α-cristobalite SiO2(101) with 4.9 single silanols per nm², etch step (*CH2)2(*O)SiF + H(g) → (*CH2)(*O)SiHF + *CH2• (H• breaking the Si-C back bond, from the Si side; CH2 in place of two of the site's O neighbours), 1.63 nm² cell / r²SCAN+rVV10 / zero-point correction to the activation barrier (from the adsorbed state) 0.10 eV / zero-point correction to the adsorption energy before reaction 0.04 eV
monoclinic HfO2 in P21/c, Sc on Hf's site next to a vacancy of O, on the O site with 4 Hf neighbours at a mean 2.20 Å, net spin 0 μB at charge -1 and 1 μB at charge -2 / DD-r²SCAN (remark: the pair isn't bound at some charges) / transition level above valence band (-1/-2) 6.07 eV / transition level below conduction band (-1/-2) 0.51 eV